DFT results

Calculations on ordered W0.25Mo0.75N (C2/m, no. 12) (+2.4% (100) biaxial strain) with r²SCAN yield a theoretical band gap of 0.00 eV.
With r²SCAN, we obtain for Ti6FeTeS (P-6, no. 174) a theoretical band gap of 0.00 eV.
Calculations on La2ScAlO6 (I4/m, no. 87) (pressurized to 4 GPa) with PBE yield a theoretical band gap of 3.40 eV.
With PBE+D3(BJ), we obtain for ordered PdTeSe0.5S0.5 (P3m1, no. 156) a theoretical band gap of 0.00 eV.
Calculations on cubic perovskite CsNbO3 with HSEsol yield a theoretical band gap of 2.24 eV.
Calculations on rocksalt CaS (pressurized to 6 GPa) with GW (G₀W₀@LDA) yield a theoretical band gap of 3.96 eV. Experimentally, CaS (Fm-3m) at ambient pressure has a band gap of 4.4 eV (indirect).
With vdW-DF-cx, we obtain for ordered CdS0.5Se0.5 (R3m, no. 160) a theoretical band gap of 0.75 eV.
With PBE0@PBE, we obtain for CaMgPCl (R3m, no. 160) a theoretical band gap of 3.35 eV.
Calculations on ordered Ga0.75Al0.25Sb (P3m1, no. 156) with PBEsol (remark: doubtful: the gap is so narrow that the bands may be crossed or inverted) yield a theoretical band gap of 0.09 eV.
With PBE0, we obtain for KBiHf2O6 (P4/mmm, no. 123) a theoretical band gap of 4.14 eV.
With WC, we obtain for Mg6SnO7 (R-3m, no. 166) a theoretical band gap of 0.56 eV.
With GW (G₀W₀@PBE), we obtain for 2H-CuGaO2 a theoretical band gap of 2.16 eV. Experiment gives CuGaO2 (delafossite) an optical gap of 3.6 eV (direct absorption edge).
Calculations on ordered Hf0.5Ti0.5SiO4 (I-4m2, no. 119) (lattice fixed to that of HfSnSi2O8) with LDA+U yield a theoretical band gap of 2.60 eV.
Calculations on ordered GeHf0.5Ti0.5O3 (Amm2, no. 38) (lattice fixed to that of Sn2HfTiO6) with LDA+U yield a theoretical band gap of 2.46 eV.
Calculations on Lu4Ti3O12 (R-3) (-3% biaxial strain in the (0001) plane, other dimensions held) with PBEsol yield a theoretical band gap of 3.14 eV.
With PBEsol, we obtain for Pb2SnTiO6 (P4/mmm, no. 123) (pressurized to 9 GPa) a theoretical band gap of 1.76 eV.